First-principles data

B2AsSb in P-4m2, #115 | PBEsol on HSE06 bands with spin–orbit coupling (remark: doubtful) | μ_h along the stress axis at 300 K: 3347 cm² V⁻¹ s⁻¹ | μ_p (⊥ stress, avg., 300 K): 3345 cm² V⁻¹ s⁻¹